Crystal, Case, Functional, Remark, "W 4f7/2 binding energy (referenced to the Fermi level, calibrated to one measured line) [eV]", W 4f7/2 BE shift from the substrate signal [eV]
adsorbate-free W (110) facet, "surface W atom (bonded to H and 10 W, and to C of the adsorbate; level with the adsorbate-free surface's top heavy atom; one of 2 alike) beside intact adsorbed C2H4, coverage 0.88 per nm²", RPBE ΔSCF on r2SCAN+rVV10 geometries, "its lab check passed, but had no case like this", 31.21, -0.18